* Sc4IrAg3 (R-3m), neutral Sc vacancy (next to 5 Ag, 3 Ir and 6 Sc), 32-atom cell: r2SCAN average outward breathing displacement of the defect's nearest neighbours -0.014 Å, maximum host-atom displacement 0.252 Å
* Sn₂Si₄C₅Ge (P2, No. 3), neutral Ge_Sn center, 24-atom simulation cell: HSE06 average outward breathing displacement of the defect's nearest neighbours -0.118 Å, maximum host-atom displacement 0.151 Å
* TiNbPdZn (P4mm, No. 99), neutral Ti_Pd center, 32-atom simulation cell: r2SCAN average outward breathing displacement of the defect's nearest neighbours 0.024 Å, maximum host-atom displacement 0.143 Å
* Mn5Co3 (Cmmm), neutral Co-on-Mn antisite (site 3 of 3), 32-atom cell: PBEsol (remark: doubtful) average outward breathing displacement of the defect's nearest neighbours -0.010 Å, maximum host-atom displacement 0.038 Å
* TaW₅Mo₆ (Immm, No. 71), neutral Mo_W center (site 2 of 3), 24-atom simulation cell: r2SCAN average outward breathing displacement of the defect's nearest neighbours -0.002 Å, maximum host-atom displacement 0.003 Å
* BaCeN₂ (P6₃/mmc, No. 194), neutral V_Ce center, 32-atom simulation cell: PBEsol average outward breathing displacement of the defect's nearest neighbours 0.322 Å, maximum host-atom displacement 0.324 Å
* Sr₃Ag₈In₃ (C2/m, No. 12), neutral V_In center (next to 4 Ag and 4 In), 28-atom simulation cell: r2SCAN average outward breathing displacement of the defect's nearest neighbours -0.103 Å, maximum host-atom displacement 0.196 Å
* Ca2Pt3AgGe4 (P-4m2), neutral Pt vacancy (5-fold site), 30-atom cell: r2SCAN average outward breathing displacement of the defect's nearest neighbours -0.145 Å, maximum host-atom displacement 0.226 Å